With SevenNet-0 (machine-learned potential), we obtain for Ni2B (C2/m) a lowest zone-center optical phonon frequency (negative if imaginary) of 149.2 cm-1. Calculations on YLiS<sub>2</sub> (P-3m1, No. 164) with SevenNet-0 (machine-learned potential) yield a lowest zone-center optical phonon frequency (negative if imaginary) of -86.42 cm-1. Calculations on HgAg<sub>2</sub>SiSe<sub>4</sub> (I-42m, No. 121) (+4.5% shear strain between [110] and [001]) with revTPSS (remark: doubtful: the gap is so narrow that the bands may be crossed or inverted) yield a theoretical bandgap of 0.1 eV. Calculations on Zn<sub>3</sub>MgS<sub>4</sub> (P3m1, No. 156) with DFT (PBEsol) yield a V/N of 20 Å³/atom.